First-principles data

the Sc-Cu-Zn compound Sc2Cu2Zn in Immm was studied in DFT-r2SCAN, where its hydrostatic bulk modulus equals 96.2 GPa.

Within DFT-r2SCAN, β-SnAg8Se6 is found to have an elastic constant (C11) of 60.8 GPa, an elastic constant (C12) of 31.9 GPa, an elastic constant (C13) of 38.6 GPa, an elastic constant (C22) of 58.6 GPa, an elastic constant (C23) of 30.8 GPa and an elastic constant (C33) of 51.1 GPa.

MgCd3C4O12 in R-3 was studied in DFT-r2SCAN, where its mean Bader charge (Mg) equals 1.79 e, its mean Bader charge (Cd) equals 1.44 e, its mean Bader charge (C) equals 2.38 e and its mean Bader charge (O) equals -1.30 e.

Within DFT-r2SCAN, the ytterbium aluminum germanide YbAl2Ge2 in P-3m1 is found to have a mean Bader basin volume (Yb) of 16.8 Å³, a mean Bader basin volume (Al) of 9.0 Å³ and a mean Bader basin volume (Ge) of 34.6 Å³.